First-principles data

[r2SCAN+rVV10] Cd-doped tetragonal (P42/nmc) HfO2 with Cd on 6.25% of cation sites and compensating vacancies on 3.12% of O sites, no applied stress, one SQS realization with cell contents Hf30Cd2O62 (remark: the tetragonal cell is distorted, and is tetragonal only on average): ECN of Cd = 6.3, mean bond length of cadmium atoms = 2.334 Å, ECN of Hf = 6.7, mean bond length of hafnium atoms = 2.132 Å, ECN of O = 3.4, mean bond length of oxygen atoms = 2.139 Å
[r2SCAN+rVV10] polar orthorhombic (Pca21) HfO2 with Cd on 9.38% of the cation sites and compensating vacancies on 4.69% of the O sites, stress-free, one quasi-random Hf29Cd3O61 cell: ECN of Cd = 5.6, mean bond length of cadmium atoms = 2.269 Å, ECN of Hf = 6.5, mean bond length of hafnium atoms = 2.122 Å, ECN of O = 3.4, mean bond length of oxygen atoms = 2.130 Å
[r2SCAN+rVV10] Cd-doped tetragonal (P42/nmc) Hf0.5Zr0.5O2 with Cd on 3.12% of cation sites and compensating vacancies on 1.56% of O sites, no applied stress, one SQS realization with cell contents Zr16Hf15CdO63: ECN of Cd = 6.3, mean bond length of cadmium atoms = 2.297 Å, ECN of Hf = 6.6, mean bond length of hafnium atoms = 2.135 Å, ECN of Zr = 6.7, mean bond length of zirconium atoms = 2.155 Å
[r2SCAN+rVV10] cadmium-doped ZrO2, antipolar orthorhombic phase (Pbca), 9.38% of cation sites doped, 4.69% of oxygen sites vacant as compensation, no applied stress, one SQS realization with cell contents Zr29Cd3O61: ECN of Cd = 5.8, mean bond length of cadmium atoms = 2.296 Å, ECN of Zr = 6.6, mean bond length of zirconium atoms = 2.142 Å, ECN of O = 3.4, mean bond length of oxygen atoms = 2.150 Å